Within vdW-DF3-opt1, Ti₃Pt₂NiGe₃ (100) in Imm2, #44 (t_film = 8.2 Å) is found to have a workfunction of 4.38 eV.
Within HSE03, Ni₂CuAl₂ (112̄0) in R3m, #160 (t_film = 9.3 Å) is found to have a workfunction of 4.36 eV.
Within MGGAC, an atomically thin sheet of RuI₃ in P3̄1m, #162 (2L) is found to have a workfunction of 5.76 eV.
The (101) surface of Hf2WSi2 in P4/mbm (13.0 Å film) was studied in DFT-HSE06, where its workfunction equals 3.81 eV.
The (11-20) surface of MoCrC in P3m1 (5.9 Å film) was studied in DFT-PBEsol, where its workfunction equals 4.18 eV.
MgVN₂ (101̄0) in R3̄m, #166 (t_film = 5.8 Å) was studied in mBEEF, where its workfunction equals 4.18 eV.
Within r2SCAN+rVV10, Mg₂Rh (110) in I4/mmm, #139 (t_film = 6.7 Å) (remark: doubtful) is found to have a workfunction of 4.12 eV.
Nb₂WMo₆ (100) in C2/m, #12 (t_film = 12.1 Å) was studied in DFT-PBEsol, where its workfunction equals 4.03 eV.
Within DFT-HSE06, the (110) surface of V4W5 in I4/mmm (13.0 Å film) is found to have a workfunction of 4.99 eV.
Within DFT-HSE06, Y₂IrNi (010) in Amm2, #38 (t_film = 11.6 Å) is found to have a workfunction of 3.40 eV.
Within DFT-r2SCAN, NbWMo₂C₂ (001) in P2₁, #4 (t_film = 6.1 Å) is found to have a workfunction of 3.92 eV.
Within r2SCAN+rVV10, Ni₃Cu₇ (010) in C2/m, #12 (t_film = 7.1 Å) is found to have a workfunction of 4.81 eV.